| Crystal | System | Method | Remark | Quadrupole coupling C_Q of ⁷¹Ga [MHz] | Field-gradient asymmetry η |
|---|---|---|---|---|---|
| am-InGaZnO₄ | Ga atom (bonded to 4 O; 3.23 Å from the defect) at interstitial H (charge -1; as H on metal; nearest metals In at 1.9 Å, In at 2.0 Å, Ga at 3.2 Å, Ga at 3.3 Å and Ga at 3.4 Å) | r2SCAN meta-GGA | such values missed their lab check; a learned potential made the glass; usually not the lowest form at this charge; includes a lasting rearrangement of the glass | 16.8 | 0.26 |